Calculated properties

Formula	Space group	Case	Functional	Remark	Result
CuMoF5	P-1	start: HSE06	spin-polarised G0W0@HSE06 (with r2SCAN+U's spin-orbit coupling added)	-	band gap by G0W0 from HSE06 with spin-orbit coupling 3.77 eV; splitting of the conduction edge between the spins by G0W0 from HSE06 with spin-orbit coupling 0.00 eV; margin from the conduction edge up to the lowest empty d level by G0W0 from HSE06 with spin-orbit coupling 0.00 eV
Mn4NbHf	P63mc, no. 186	-	r²SCAN	-	magnetic moment 0.00 μB per atom
ErFeC	P42/mmc	(001) surface	r²SCAN	-	work function 2.76 eV
NbSr	P-3m1, no. 164	-	r²SCAN	the magnetic order is undecided	largest atomic moment 0.28 μB; magnetisation 0.00 T; size of the spin polarisation at Fermi level 10 %
CdHgMg2Te4	R3m, no. 160	-	r2SCAN+rVV10	-	shear modulus 13 GPa; Young's modulus 36 GPa
Nb5B3	Cmcm, no. 63	-	r²SCAN	-	magnetic moment 0.00 μB per atom
RuAu2O5	Imma, no. 74	-	r²SCAN	-	volume 14.5 Å³ per atom
Nb2Cd2O6F	Fd-3m, no. 227	-	r²SCAN	-	bulk modulus 139 GPa